Simulation summary

Within vdW-DF2, orthorhombic ordered PbS0.2Se0.4Te0.4 (space group Immm) (remark: doubtful: it includes the strain energy of another functional's geometry) is found to have a formation energy of -0.50 eV per atom.

monoclinic RbAgAu2Se2 (space group C2/m) was studied in PET-OMat-S+D3(BJ) (machine-learned potential) (remark: doubtful: it relaxed to a cell whose proportions differ from the given one's by over 8%), where its formation energy equals -0.37 eV per atom.

MnPd4Cu2Ni2 (space group Imm2) was studied in HSE06 hybrid DFT (remark: doubtful: it includes the strain energy of another functional's geometry), where its formation energy equals -0.27 eV per atom.

monoclinic ordered Mg0.2Cd0.6Hg0.2O (space group Cm) was studied in DFT (PBEsol), where its formation energy equals -1.21 eV per atom.

Within HSE06 hybrid DFT, orthorhombic Ca2MgWN4 (space group Pmn21) is found to have a formation energy of -0.99 eV per atom.

monoclinic Sr2YScAg2S2Se4 (space group C2/m) was studied in BLYP, where its formation energy equals -1.62 eV per atom.

Within HSE06 hybrid DFT, Cu2Ga6AsP3Te4 (space group Fmm2) is found to have a formation energy of -0.43 eV per atom.

Within PET-MAD-S 1.6 (machine-learned potential), tetragonal Li2TlAsS4 (space group I-42m) is found to have a formation energy of -0.79 eV per atom.

Within r2SCAN meta-GGA, hexagonal Y3MnAl3Ge2 (space group P-62m) (remark: not the ground state) is found to have a formation energy of -0.72 eV per atom.

Within r2SCAN meta-GGA, monoclinic Ag3Al (space group C2/c) is found to have a formation energy of -0.04 eV per atom.

Within r²SCAN+SOC, orthorhombic BaZn2Al5 (space group Immm) is found to have a formation energy of -0.18 eV per atom.

monoclinic ScWN3 (space group P21/m) was studied in HSE06 hybrid DFT, where its formation energy equals -1.04 eV per atom.